Relaxed structures from a DFT study of Ag on Ir's site at the 1/2⟨110⟩ 60° dislocation in Ir (Fm-3m)

They can include metastable forms and reference structures, such as a clean host or a free molecule. Learned potentials proposed many of the starting structures, and made any amorphous part.

The defect in the dipole's cell (AgIr629), relaxed in PBEsol with the first 420 atoms held:
630
Lattice="41.2196 0 -0.6772 1.2199 26.5685 0.7014 0 0 8.1259" pbc="T T T"
Ir 29.19 1.041 -0.292
Ir 24.336 1.26 -0.314
Ir 30.854 3.17 -0.224
Ir 26.027 3.374 -0.24
Ir 32.51 5.323 -0.163
Ir 27.737 5.492 -0.171
Ir 22.82 5.698 -0.175
Ir 37.247 5.254 -0.142
Ir 34.148 7.5 -0.118
Ir 38.822 7.468 -0.115
Ir 29.502 7.641 -0.119
Ir 24.94 7.872 -0.109
Ir 20.484 8.04 -0.073
Ir 35.735 9.694 -0.085
Ir 40.367 9.702 -0.11
Ir 31.114 9.81 -0.072
Ir 26.536 10.019 -0.053
Ir 16.011 7.983 0.024
Ir 21.998 10.23 -0.01
Ir 32.693 11.983 -0.032
Ir 28.119 12.183 -0.007
Ir 23.564 12.403 0.025
Ir 34.266 14.157 0.003
Ir 29.71 14.351 0.036
Ir 17.475 10.246 0.074
Ir 19.005 12.484 0.07
Ir 25.146 14.57 0.064
Ir 15.953 14.682 0.139
Ir 20.551 14.695 0.09
Ir 31.289 16.51 0.081
Ir 26.728 16.74 0.107
Ir 22.118 16.889 0.12
Ir 12.946 10.178 0.213
Ir 14.444 12.432 0.158
Ir 11.351 14.57 0.23
Ir 28.342 18.902 0.157
Ir 23.715 19.074 0.159
Ir 30.177 21.048 0.21
Ir 25.382 21.24 0.206
Ir 11.497 7.925 0.259
Ir 9.859 12.287 0.304
Ir 31.897 23.159 0.285
Ir 27.056 23.379 0.269
Ir 28.732 25.497 0.338
Ir 23.893 25.694 0.313
Ir 8.376 9.992 0.387
Ir 2.274 7.549 0.544
Ir 6.922 7.704 0.468
Ir 3.773 9.811 0.503
Ir 0.762 5.301 0.563
Ir 5.506 5.436 0.586
Ir 8.803 3.365 0.669
Ir 10.305 5.602 0.677
Ir 12.145 1.304 0.775
Ir 17.028 1.386 0.948
Ir 13.699 3.519 0.879
Ir 21.9 1.357 1.022
Ir 18.641 3.585 1.041
Ir 31.609 0.943 1.074
Ir 26.766 1.15 1.052
Ir 33.252 3.097 1.143
Ir 28.447 3.265 1.122
Ir 23.597 3.489 1.104
Ir 15.245 5.711 1.092
Ir 34.88 5.274 1.2
Ir 39.614 5.263 1.228
Ir 30.131 5.398 1.186
Ir 25.317 5.599 1.183
Ir 20.22 5.746 1.175
Ir 36.484 7.469 1.239
Ir 41.159 7.496 1.235
Ir 31.819 7.558 1.235
Ir 27.206 7.746 1.238
Ir 18.258 8.008 1.315
Ir 22.705 7.995 1.259
Ir 33.421 9.737 1.276
Ir 38.051 9.682 1.26
Ir 28.818 9.905 1.289
Ir 24.265 10.141 1.319
Ir 34.992 11.925 1.309
Ir 30.401 12.073 1.334
Ir 19.733 10.259 1.379
Ir 25.842 12.299 1.363
Ir 21.284 12.469 1.398
Ir 31.987 14.239 1.375
Ir 27.432 14.466 1.405
Ir 22.851 14.649 1.43
Ir 13.752 7.978 1.495
Ir 15.216 10.219 1.49
Ir 16.726 12.467 1.462
Ir 13.652 14.636 1.533
Ir 18.251 14.704 1.465
Ir 29.015 16.632 1.451
Ir 24.428 16.827 1.468
Ir 15.171 16.891 1.512
Ir 19.802 16.921 1.481
Ir 30.62 18.785 1.506
Ir 26.037 19 1.513
Ir 16.707 19.131 1.51
Ir 21.382 19.122 1.511
Ir 13.537 21.285 1.504
Ir 18.272 21.353 1.531
Ir 15.081 23.522 1.514
Ir 11.82 25.629 1.454
Ir 12.154 12.372 1.579
Ir 27.77 21.151 1.564
Ir 23.007 21.306 1.554
Ir 29.471 23.274 1.63
Ir 24.653 23.467 1.613
Ir 19.867 23.557 1.579
Ir 16.652 25.742 1.564
Ir 21.483 25.749 1.647
Ir 9.222 7.81 1.74
Ir 10.664 10.097 1.656
Ir 31.159 25.386 1.703
Ir 26.309 25.604 1.682
Ir 6.079 9.893 1.807
Ir 3.131 5.362 1.928
Ir 4.603 7.618 1.871
Ir 1.461 9.747 1.895
Ir 7.892 5.521 1.958
Ir 9.719 1.218 2.072
Ir 11.224 3.461 2.081
Ir 14.583 1.353 2.225
Ir 19.468 1.397 2.347
Ir 16.165 3.555 2.34
Ir 12.782 5.647 2.277
Ir 29.19 1.041 2.416
Ir 24.336 1.26 2.395
Ir 21.138 3.581 2.435
Ir 30.854 3.17 2.485
Ir 26.027 3.374 2.469
Ir 32.51 5.323 2.546
Ir 27.737 5.492 2.538
Ir 17.706 5.741 2.507
Ir 22.82 5.698 2.534
Ir 37.247 5.254 2.567
Ir 34.148 7.5 2.59
Ir 38.822 7.468 2.594
Ir 29.502 7.641 2.589
Ir 24.94 7.872 2.6
Ir 20.484 8.04 2.636
Ir 35.735 9.694 2.624
Ir 40.367 9.702 2.598
Ir 31.114 9.81 2.636
Ir 16.011 7.983 2.732
Ir 26.536 10.019 2.656
Ir 21.998 10.23 2.698
Ir 32.693 11.983 2.677
Ir 28.119 12.183 2.702
Ir 23.564 12.403 2.733
Ir 34.266 14.157 2.712
Ir 29.71 14.351 2.745
Ir 17.475 10.246 2.783
Ir 19.005 12.484 2.778
Ir 25.146 14.57 2.772
Ir 15.953 14.682 2.848
Ir 20.551 14.695 2.799
Ir 31.289 16.51 2.79
Ir 26.728 16.74 2.816
Ir 17.486 16.921 2.847
Ir 22.118 16.889 2.828
Ir 12.688 23.464 2.837
Ir 12.946 10.178 2.922
Ir 14.444 12.432 2.867
Ir 11.351 14.57 2.938
Ir 12.857 16.839 2.896
Ir 28.342 18.902 2.866
Ir 14.371 19.093 2.871
Ir 19.045 19.142 2.863
Ir 23.715 19.074 2.867
Ir 30.177 21.048 2.919
Ir 25.382 21.24 2.915
Ir 15.905 21.333 2.87
Ir 20.639 21.343 2.898
Ir 17.475 23.554 2.904
Ir 14.233 25.7 2.857
Ir 11.497 7.925 2.968
Ir 9.859 12.287 3.013
Ir 31.897 23.159 2.993
Ir 27.056 23.379 2.977
Ir 22.258 23.529 2.953
Ir 28.732 25.497 3.046
Ir 23.893 25.694 3.022
Ir 19.07 25.762 2.969
Ir 8.376 9.992 3.096
Ir 6.922 7.704 3.177
Ir 3.773 9.811 3.212
Ir 0.762 5.301 3.272
Ir 5.506 5.436 3.295
Ir 2.274 7.549 3.253
Ir 8.803 3.365 3.377
Ir 10.305 5.602 3.386
Ir 12.145 1.304 3.484
Ir 13.699 3.519 3.587
Ir 17.028 1.386 3.657
Ir 21.9 1.357 3.731
Ir 18.641 3.585 3.749
Ir 31.609 0.943 3.783
Ir 26.766 1.15 3.761
Ir 28.447 3.265 3.831
Ir 23.597 3.489 3.813
Ir 15.245 5.711 3.801
Ir 33.252 3.097 3.852
Ir 34.88 5.274 3.908
Ir 39.614 5.263 3.937
Ir 30.131 5.398 3.894
Ir 25.317 5.599 3.892
Ir 20.22 5.746 3.883
Ir 36.484 7.469 3.947
Ir 41.159 7.496 3.944
Ir 31.819 7.558 3.943
Ir 27.206 7.746 3.947
Ir 18.258 8.008 4.023
Ir 22.705 7.995 3.968
Ir 33.421 9.737 3.985
Ir 38.051 9.682 3.968
Ir 28.818 9.905 3.998
Ir 24.265 10.141 4.028
Ir 34.992 11.925 4.018
Ir 30.401 12.073 4.043
Ir 19.733 10.259 4.088
Ir 25.842 12.299 4.071
Ir 21.284 12.469 4.106
Ir 31.987 14.239 4.084
Ir 27.432 14.466 4.114
Ir 22.851 14.649 4.139
Ir 13.752 7.978 4.203
Ir 15.216 10.219 4.199
Ir 16.726 12.467 4.17
Ir 13.652 14.636 4.241
Ir 18.251 14.704 4.174
Ir 29.015 16.632 4.16
Ir 24.428 16.827 4.177
Ir 15.171 16.891 4.221
Ir 19.802 16.921 4.19
Ir 30.62 18.785 4.215
Ir 26.037 19 4.222
Ir 16.707 19.132 4.218
Ir 21.382 19.122 4.219
Ir 13.537 21.285 4.213
Ir 18.272 21.353 4.239
Ir 15.081 23.522 4.222
Ir 11.82 25.629 4.163
Ir 12.154 12.372 4.288
Ir 27.77 21.151 4.273
Ir 23.007 21.306 4.263
Ir 29.471 23.274 4.339
Ir 24.653 23.467 4.322
Ir 19.867 23.557 4.287
Ir 16.652 25.742 4.273
Ir 9.222 7.81 4.449
Ir 10.664 10.097 4.365
Ir 31.159 25.386 4.411
Ir 26.309 25.604 4.39
Ir 21.483 25.749 4.355
Ir 6.079 9.893 4.516
Ir 3.131 5.362 4.637
Ir 4.603 7.618 4.579
Ir 1.461 9.747 4.604
Ir 7.892 5.521 4.667
Ir 9.719 1.218 4.78
Ir 11.224 3.461 4.79
Ir 14.583 1.353 4.933
Ir 16.165 3.555 5.048
Ir 12.782 5.647 4.985
Ir 29.19 1.041 5.125
Ir 24.336 1.26 5.103
Ir 19.468 1.397 5.056
Ir 21.138 3.581 5.144
Ir 30.854 3.17 5.194
Ir 26.027 3.374 5.178
Ir 27.737 5.492 5.246
Ir 17.706 5.741 5.216
Ir 22.82 5.698 5.243
Ir 32.51 5.323 5.254
Ir 37.247 5.254 5.275
Ir 34.148 7.5 5.299
Ir 38.822 7.468 5.302
Ir 29.502 7.641 5.298
Ir 24.94 7.872 5.308
Ir 20.484 8.04 5.344
Ir 35.735 9.694 5.333
Ir 40.367 9.702 5.307
Ir 31.114 9.81 5.345
Ir 16.011 7.983 5.441
Ir 26.536 10.019 5.365
Ir 21.998 10.23 5.407
Ir 32.693 11.983 5.385
Ir 28.119 12.183 5.411
Ir 23.564 12.403 5.442
Ir 34.266 14.157 5.42
Ir 17.475 10.246 5.492
Ir 19.005 12.484 5.487
Ir 29.71 14.351 5.454
Ir 25.146 14.57 5.481
Ir 20.551 14.695 5.508
Ir 31.289 16.51 5.499
Ir 26.728 16.74 5.525
Ir 22.118 16.889 5.537
Ir 12.688 23.464 5.546
Ir 12.946 10.178 5.63
Ir 14.444 12.432 5.576
Ir 11.351 14.57 5.647
Ir 15.953 14.682 5.556
Ir 12.857 16.839 5.605
Ir 17.486 16.921 5.556
Ir 28.342 18.902 5.574
Ir 14.371 19.093 5.58
Ir 19.045 19.142 5.572
Ir 23.715 19.074 5.576
Ir 30.177 21.048 5.628
Ir 25.382 21.24 5.623
Ir 15.905 21.333 5.579
Ir 20.639 21.343 5.607
Ir 17.475 23.554 5.613
Ir 14.233 25.7 5.565
Ir 11.497 7.925 5.676
Ir 9.859 12.287 5.722
Ir 31.897 23.159 5.702
Ir 27.056 23.379 5.686
Ir 22.258 23.529 5.662
Ir 23.893 25.694 5.73
Ir 19.07 25.762 5.678
Ir 8.376 9.992 5.804
Ir 28.732 25.497 5.755
Ir 6.922 7.704 5.885
Ir 3.773 9.811 5.921
Ir 0.762 5.301 5.981
Ir 5.506 5.436 6.003
Ir 2.274 7.549 5.961
Ir 8.803 3.365 6.086
Ir 10.305 5.602 6.094
Ir 12.145 1.304 6.192
Ir 13.699 3.519 6.296
Ir 17.028 1.386 6.366
Ir 21.9 1.357 6.439
Ir 31.609 0.943 6.492
Ir 26.766 1.15 6.47
Ir 28.447 3.265 6.539
Ir 23.597 3.489 6.521
Ir 18.641 3.585 6.458
Ir 15.245 5.711 6.509
Ir 33.252 3.097 6.561
Ir 34.88 5.274 6.617
Ir 39.614 5.263 6.645
Ir 30.131 5.398 6.603
Ir 25.317 5.599 6.6
Ir 20.22 5.746 6.592
Ir 36.484 7.469 6.656
Ir 41.159 7.496 6.652
Ir 31.819 7.558 6.652
Ir 27.206 7.746 6.655
Ir 18.258 8.008 6.732
Ir 22.705 7.995 6.677
Ir 33.421 9.737 6.694
Ir 38.051 9.682 6.677
Ir 28.818 9.905 6.707
Ir 24.265 10.141 6.737
Ir 34.992 11.925 6.726
Ir 19.733 10.259 6.796
Ir 30.401 12.073 6.752
Ir 25.842 12.299 6.78
Ir 21.284 12.469 6.815
Ir 31.987 14.239 6.792
Ir 27.432 14.466 6.823
Ir 22.851 14.649 6.848
Ir 13.752 7.978 6.912
Ir 15.216 10.219 6.908
Ir 16.726 12.467 6.879
Ir 18.251 14.704 6.882
Ir 29.015 16.632 6.869
Ir 24.428 16.827 6.886
Ir 15.171 16.891 6.929
Ir 19.802 16.921 6.899
Ir 30.62 18.785 6.923
Ir 26.037 19 6.931
Ir 16.707 19.132 6.927
Ir 21.382 19.122 6.928
Ir 13.537 21.285 6.922
Ir 18.272 21.353 6.948
Ir 15.081 23.522 6.931
Ir 11.82 25.629 6.871
Ir 12.154 12.372 6.997
Ir 13.652 14.636 6.95
Ir 27.77 21.151 6.981
Ir 23.007 21.306 6.971
Ir 29.471 23.274 7.048
Ir 24.653 23.467 7.03
Ir 19.867 23.557 6.996
Ir 16.652 25.742 6.982
Ir 10.664 10.097 7.074
Ir 31.159 25.386 7.12
Ir 26.309 25.604 7.099
Ir 21.483 25.749 7.064
Ir 9.222 7.81 7.158
Ir 6.079 9.893 7.224
Ir 3.131 5.362 7.346
Ir 4.603 7.618 7.288
Ir 1.461 9.747 7.313
Ir 7.892 5.521 7.376
Ir 9.719 1.218 7.489
Ir 11.224 3.461 7.498
Ir 14.583 1.353 7.642
Ir 12.782 5.647 7.694
Ir 19.468 1.397 7.765
Ir 16.165 3.555 7.757
Ir 21.138 3.581 7.852
Ir 17.706 5.741 7.925
Ir 12.857 16.839 8.313
Ir 17.486 16.921 8.265
Ir 14.371 19.093 8.289
Ir 19.045 19.142 8.28
Ir 15.905 21.333 8.287
Ir 20.639 21.343 8.316
Ir 12.688 23.464 8.254
Ir 17.475 23.554 8.321
Ir 14.233 25.7 8.274
Ir 22.258 23.529 8.371
Ir 19.07 25.762 8.387
Ir 34.017 0.877 -0.264
Ir 38.841 0.858 -0.201
Ir 35.642 3.059 -0.196
Ir 40.431 3.061 -0.126
Ir 37.291 11.899 -0.065
Ir 38.826 14.132 -0.057
Ir 40.339 16.366 -0.082
Ir 41.793 18.59 -0.06
Ir 35.822 16.351 0.026
Ir 37.308 18.576 0.085
Ir 32.865 18.651 0.138
Ir 35.186 20.875 0.209
Ir 40.145 20.872 0.221
Ir 36.806 23.02 0.327
Ir 5.27 12.09 0.445
Ir 6.761 14.385 0.358
Ir 3.666 16.475 0.44
Ir 41.698 23.09 0.426
Ir 38.447 25.219 0.41
Ir 33.588 25.284 0.362
Ir 2.174 14.212 0.508
Ir 2.46 0.942 0.619
Ir 3.994 3.188 0.612
Ir 0.672 11.951 0.55
Ir 7.293 1.125 0.684
Ir 36.425 0.853 1.111
Ir 38.033 3.051 1.183
Ir 41.105 14.154 1.249
Ir 39.59 11.912 1.264
Ir 36.546 14.121 1.332
Ir 38.083 16.35 1.334
Ir 2.127 25.246 1.302
Ir 33.556 16.403 1.412
Ir 39.546 18.612 1.389
Ir 5.5 23.212 1.428
Ir 6.997 25.458 1.399
Ir 35.087 18.573 1.471
Ir 12.038 19.034 1.535
Ir 4.067 20.954 1.501
Ir 8.809 21.143 1.502
Ir 10.296 23.389 1.467
Ir 9.054 14.484 1.645
Ir 10.547 16.768 1.583
Ir 7.398 18.87 1.619
Ir 32.626 20.939 1.566
Ir 37.732 20.86 1.575
Ir 7.565 12.187 1.733
Ir 5.952 16.581 1.702
Ir 39.283 23.041 1.716
Ir 34.33 23.055 1.655
Ir 36.017 25.225 1.737
Ir 4.468 14.288 1.788
Ir 2.825 18.665 1.816
Ir 40.888 25.242 1.819
Ir 0.053 0.872 1.92
Ir 1.6 3.115 1.94
Ir 2.972 12.011 1.857
Ir 1.387 16.399 1.885
Ir 4.872 1.03 2.008
Ir 6.397 3.273 1.994
Ir 34.016 0.877 2.444
Ir 1.456 20.952 2.376
Ir 38.849 0.847 2.508
Ir 35.642 3.058 2.513
Ir 40.429 3.063 2.583
Ir 37.292 11.901 2.644
Ir 40.342 16.375 2.63
Ir 41.81 18.64 2.626
Ir 38.825 14.13 2.652
Ir 35.822 16.35 2.735
Ir 3.072 23.078 2.736
Ir 4.558 25.348 2.719
Ir 37.311 18.57 2.791
Ir 32.865 18.651 2.847
Ir 7.899 23.307 2.801
Ir 9.411 25.547 2.781
Ir 9.714 18.961 2.92
Ir 35.224 20.878 2.918
Ir 40.218 20.876 2.931
Ir 6.439 21.055 2.864
Ir 11.178 21.22 2.859
Ir 8.244 16.681 2.99
Ir 5.096 18.772 3.047
Ir 36.814 23.031 3.036
Ir 6.761 14.382 3.066
Ir 3.666 16.482 3.141
Ir 41.749 23.071 3.127
Ir 38.446 25.224 3.117
Ir 33.588 25.285 3.069
Ir 5.271 12.088 3.152
Ir 2.173 14.212 3.219
Ir 2.46 0.94 3.327
Ir 3.994 3.188 3.321
Ir 0.672 11.951 3.26
Ir 7.292 1.123 3.392
Ir 36.426 0.851 3.821
Ir 38.033 3.051 3.891
Ir 39.591 11.912 3.972
Ir 36.546 14.122 4.041
Ir 41.104 14.155 3.959
Ir 38.084 16.351 4.043
Ir 2.136 25.252 4.015
Ir 33.557 16.403 4.121
Ir 39.548 18.618 4.093
Ir 5.491 23.21 4.134
Ir 6.993 25.455 4.107
Ir 35.087 18.574 4.179
Ir 12.037 19.034 4.243
Ir 4.043 20.953 4.205
Ir 8.802 21.143 4.21
Ir 10.301 23.389 4.175
Ir 10.547 16.768 4.292
Ir 7.4 18.868 4.325
Ir 32.626 20.939 4.271
Ir 37.714 20.86 4.271
Ir 7.565 12.188 4.442
Ir 9.055 14.484 4.354
Ir 5.954 16.579 4.408
Ir 39.277 23.044 4.415
Ir 34.328 23.057 4.36
Ir 36.018 25.224 4.447
Ir 4.467 14.292 4.496
Ir 2.829 18.646 4.542
Ir 40.88 25.245 4.523
Ir 0.051 0.871 4.628
Ir 1.601 3.114 4.65
Ir 2.973 12.009 4.565
Ir 1.383 16.407 4.588
Ir 4.87 1.028 4.715
Ir 6.396 3.273 4.702
Ir 1.437 20.917 5.027
Ir 34.017 0.877 5.153
Ir 38.84 0.86 5.215
Ir 35.641 3.059 5.222
Ir 40.431 3.062 5.291
Ir 40.34 16.374 5.337
Ir 37.292 11.901 5.352
Ir 38.823 14.13 5.361
Ir 35.823 16.352 5.443
Ir 41.797 18.638 5.351
Ir 4.55 25.341 5.426
Ir 37.309 18.574 5.498
Ir 3.04 23.057 5.463
Ir 7.901 23.307 5.507
Ir 9.41 25.546 5.489
Ir 32.865 18.651 5.556
Ir 9.713 18.959 5.629
Ir 35.186 20.876 5.632
Ir 40.14 20.875 5.63
Ir 6.439 21.056 5.565
Ir 11.175 21.219 5.567
Ir 8.244 16.681 5.699
Ir 36.806 23.02 5.745
Ir 6.762 14.385 5.775
Ir 3.668 16.47 5.848
Ir 5.104 18.765 5.751
Ir 41.699 23.098 5.816
Ir 38.443 25.219 5.828
Ir 33.588 25.285 5.777
Ir 5.27 12.091 5.861
Ir 2.173 14.21 5.927
Ir 2.458 0.94 6.035
Ir 3.995 3.188 6.03
Ir 0.672 11.951 5.968
Ir 7.292 1.124 6.101
Ir 36.427 0.849 6.529
Ir 38.035 3.048 6.6
Ir 39.59 11.912 6.681
Ir 36.546 14.121 6.75
Ir 41.104 14.154 6.665
Ir 2.134 25.242 6.725
Ir 33.557 16.403 6.83
Ir 38.082 16.351 6.751
Ir 39.549 18.621 6.807
Ir 5.496 23.214 6.838
Ir 7 25.457 6.814
Ir 35.089 18.572 6.888
Ir 4.118 20.939 6.916
Ir 8.808 21.143 6.917
Ir 10.298 23.39 6.884
Ir 10.547 16.768 7
Ir 7.401 18.87 7.035
Ir 12.038 19.034 6.952
Ir 32.638 20.942 6.981
Ir 37.745 20.86 6.985
Ir 9.055 14.484 7.062
Ir 5.953 16.581 7.12
Ir 39.31 23.045 7.13
Ir 34.335 23.059 7.07
Ir 7.565 12.187 7.15
Ir 4.469 14.288 7.204
Ir 2.858 18.61 7.219
Ir 36.016 25.224 7.155
Ir 40.897 25.243 7.235
Ir 0.048 0.871 7.336
Ir 2.972 12.011 7.274
Ir 1.382 16.417 7.297
Ir 4.868 1.025 7.424
Ir 1.601 3.114 7.358
Ir 6.398 3.275 7.411
Ag 1.497 20.929 7.773
Ir 4.568 25.354 8.136
Ir 3.123 23.112 8.168
Ir 7.9 23.306 8.217
Ir 9.411 25.547 8.198
Ir 9.713 18.96 8.338
Ir 6.447 21.056 8.285
Ir 11.175 21.22 8.276
Ir 8.244 16.681 8.407
Ir 5.096 18.781 8.465
